First-principles data

gas-phase ion-pair formation e⁻ + C2H3F → CHF=CH⁺ (rearranged) + H⁻ + e⁻, parent molecule: fluoroethylene by r2SCAN-D4//ωB97X-D3(BJ) (remark: not checked against measurements) => E_th (thermochemical, 0 K) 12.73 eV
gas-phase reaction SiMe2(NMe2)2 → SiHMe2(NMe2) + MeN=CH2 by transition-state theory on r2SCAN-D4//PBE0-D3(BJ) (remark: not checked against measurements) => lg(k∞/s⁻¹) at T = 200 °C -21.3, lg(k∞/s⁻¹) at T = 300 °C -15.3, lg(k∞/s⁻¹) at T = 400 °C -11.1
Sc–Nb pair (neutral atoms, isolated), lowest electronic state found, spin-unrestricted by scalar-relativistic r2SCAN (remark: spin-contaminated, so the true ground state's may differ) => number of spin-up minus spin-down electrons with the atoms 1.8 Å apart 0.00
F at an interstitial site in a-Ga2O3, at a site where it rests at charge -1 as a fluoride ion, with F bonded to Ga at 2.05 Å, Ga at 2.05 Å, Fermi level at the conduction band minimum, against ½F2 by HSE06 (relaxed in HSE06) (remark: a learned potential made the glass; not checked against measurements; one site in one model) => charged-state formation energy (q = -1) -3.34 eV